DFT results

At the GGA-PBEsol level, MgReS$_4$ (Cmmm) shows a magnetization M of 0.12 μB/atom.